ordered Cd₀.₄Zn₀.₆S (112̄0) (R3m, rhombohedral), 7.9 Å thick film; PBE; ionization potential 6.11 eV
NaHFCl (112̄0) (R3m, rhombohedral), 6.1 Å thick film; PW91; ionization potential 6.65 eV
Cu₄TiS₄ (001) (I4̄2m, tetragonal), 15.7 Å thick film; WC; ionization potential 5.78 eV
ordered AlAs₀.₈Sb₀.₂ (112̄0) (R3m, rhombohedral), 6.1 Å thick film; HSE06 (remark: doubtful: the step to a band edge, which was taken from another method's bands, may not hold here); ionization potential 5.55 eV
ZrSiC₂ (101̄0) (P6₃mc, hexagonal), 5.9 Å thick film; PBE; ionization potential 4.44 eV
beta-Ge₃N₄ (0001), 7.8 Å thick film; HSE06@PBE; ionization potential 6.80 eV
In₂NAs (112̄0) (R3m, rhombohedral), 7.7 Å thick film; PBEsol; ionization potential 4.83 eV
Li2MnO2 (P-3m1), (0001) surface, 15.7 Å film; PBE; ionization potential 1.56 eV
ScIn2N3 (Cmc21), (100) surface, 10.7 Å film; LDA; ionization potential 5.77 eV
rhombohedral Sb₂Te₃, ultrathin sheet, 1-layer; PBE+D3(BJ); ionization potential 4.89 eV
In5P3Sb2 (R3m), (11-20) surface, 4.3 Å film; PBEsol; ionization potential 5.13 eV
orthorhombic LaScO₃ (001) (Pnma, orthorhombic), 11.3 Å thick film; PBEsol; ionization potential 5.58 eV
In₂GaAlN₄ (112̄0) (P3m1, trigonal), 8.4 Å thick film; LDA; ionization potential 5.63 eV
byströmite (MgSb₂O₆), (100) slab, 9.5 Å thick film; LDA; ionization potential 8.48 eV
In₂AlN₃, slab cut parallel to the (100) plane, about 10 Å thick, orientation given in the ordered crystal's axes, with gallium in place of the outermost indium; WC; ionization potential 5.58 eV
ZnGa2S4 (R-3m), sheet, 1 layer; r2SCAN+D3(BJ); ionization potential 5.48 eV